Calculated properties

K₂AuCuSe₂ (space group No. 12) by r2SCAN+D3(BJ)-ATM → average electron effective mass 0.39 m_0
SrTiSi₂O₇ (space group No. 63) by r²SCAN → V/N 12.5 Å³ per atom
MnCo₃Ni (space group No. 8) by MEAM (force field) → transverse acoustic velocity vT in polycrystalline form 2.927 km/s, Debye temperature ΘD from the average sound velocity 436.8 K
ordered NbW₀.₅Mo₀.₅ (space group No. 47) by r²SCAN (remark: without LO-TO splitting) → highest-frequency Γ mode without LO–TO splitting 276 cm^-1
NaGaSi (space group P63/mmc) by HSE06 → calculated energy band gap 0.73 eV
Nb₃WSn₂ (space group No. 38) by optB88-vdW (remark: doubtful: it includes the strain energy of another functional's geometry) → formation energy 0.07 eV/atom
Cs2Pd2PtSe4 (space group Fmmm), +0.75% biaxial strain in the (010) plane by PBEsol → V/N 28.7 Å³ per atom
Zr₂AlC (space group No. 194), on the lattice of Ta2AlC by r²SCAN → electron-phonon resistivity at 300 K 29.0 μΩ·cm